Computed values

Q: What does PBEsol give for the (100) surface of ZrSnTe (P4/nmm) (6.2 Å film)?
A: The electron work function is 4.31 eV.

Q: What does rVV10 give for 1T-iron(II) iodide?
A: The lattice parameter a is 4.039 Å and the cell parameter along the c axis is 6.693 Å.
When it is measured, a = 4.04, c = 6.75 Å (CdI2 type).

Task: estimate the r²SCAN result for neutral Va_Ga (site 1 of 3) in monoclinic ordered Ga₀.₅Al₀.₅Sb (Pm, #6) (vs. pure elements, 24 atoms/cell) (remark: doubtful).
Answer: formation energy E_f 2.55 eV

Q: What does PBEsol give for the (100) surface of ε-hafnium dihydride (8.7 Å thick)?
A: The γ_surf is 2.16 J/m2.

Q: What does PBE give for orthorhombic Ti₃Rh₅ (Pbam, #55) (remark: doubtful: the average over energy may be far from the value at the Fermi level itself, and can even change the other way)?
A: The near-Fermi-level density of states (DOS, window half-width ≈ 0.4 eV) is 0.541 states/eV per atom.

Task: estimate the PBEsol result for the (110) surface of orthorhombic ordered Na₀.₅Li₀.₅AlSe₂ (C222₁, #20) (13.2 Å thick).
Answer: mean distance to the closest neighbouring atom 2.418 Å, film thickness measured between the outermost atomic centers 11.07 Å and smallest interatomic separation 2.304 Å

Q: What does PBE give for LiBeAs (P4/nmm)?
A: The lattice parameter a is 3.753 Å and the cell parameter along the c axis is 6.217 Å.
In the lab, it shows a = 3.749, c = 6.219 Å (ZrSiS type, single crystal, X-ray diffraction).

Q: What does PBE+U give for the (010) surface of Li2VO3 (Cc) (8.5 Å film)?
A: The net magnetic moment μ is 0.17 μB/atom.

Q: What does LDA give for neutral Va_Al in hcp aluminum (simulation box of 48 atoms) (remark: doubtful)?
A: The near-Fermi-level density of states (DOS, window half-width ≈ 0.4 eV) is 0.430 states/eV per atom.

Task: estimate the r2SCAN+rVV10 result for a two-dimensional crystal of monoclinic CaCdI₄ (P2/m, #10) (N = 2 layers).
Answer: electron affinity 4.01 eV

Task: estimate the PBEsol result for the (0001) surface of rhombohedral Li₃Al₂ (R3̄m, #166) (14.0 Å thick).
Answer: electron work function 4.21 eV

Q: What does PBE+D3(BJ) give for neutral Va_V in hexagonal VNbSe₄ (P6̄m2, #187) (simulation box of 24 atoms)?
A: The avg. 1NN radial relaxation around the defect (+ outward, − inward) is -0.007 Å and the maximum host-atom displacement is 0.075 Å.